Simulation summary

Formula; Symmetry; Functional; Calculated minimum direct energy gap [eV]
K3CrS3; C2/m; hybrid DFT (HSE06); 1.19